Computed values

PBEsol+SOC run on Fe2Si [P-3m1], -0.5% biaxial strain in the (0001) plane finished: N(E) within ~0.2 eV of EF = 0.584 states/eV per atom, maximum local spin moment = 2.510 Bohr magnetons, magnitude of the largest atomic orbital magnetic moment = 0.044 Bohr magnetons
MACE-MPA-0 (machine-learned potential) run on NiZnTe [P4/nmm] finished: formation enthalpy = -0.11 eV/atom